Calculations on half-Heusler BiNiSc (F-43m) ((001) biaxial strain, ε = -2.4%) with DFT (PBEsol) yield a strain energy of 16.02 meV per atom and a direction-averaged in-plane stress σip (positive for tension) of -5.586 GPa.

With DFT (PBEsol), we obtain for a two-dimensional structure of SSe5Sn3 (in-plane strain: +2%, biaxial) a strain energy of 7.145 meV per atom and an avg. in-plane σ2D (tension > 0) of 1.487 N/m.

Calculations on potassium bifluoride (I4/mcm) (ε_[100] = +0.75%, uniaxial) with PET-OMat-S+D3(BJ) (machine-learned potential) yield a strain energy of 0.091 meV per atom and a uniaxial normal stress (compression negative) of 0.290 GPa.

Calculations on Ba2O6ScTa (P4/mmm) ((001) biaxial strain, ε = -1.2%) with PET-OMat-S (machine-learned potential) yield a strain energy of 4.295 meV per atom and a direction-averaged in-plane stress σip (positive for tension) of -4.075 GPa.